With MN15-L, we obtain for BeZn2CdSe4 [P-42m, tetragonal] an electron effective mass m* of 0.18 mₑ.
Calculations on wurtzite CdO with PBEsol yield a lowest optical-branch frequency at the BZ center (negative for an imaginary mode) of 54.73 cm⁻¹.